DFT results

DFT-r2SCAN gives cubic VCrMn$_2$ (Fm$\bar{3}$m) a mean atoms-in-molecules (AIM) charge on V of 0.57 e, a mean atoms-in-molecules (AIM) charge on Cr of 0.11 e and a mean atoms-in-molecules (AIM) charge on Mn of -0.34 e.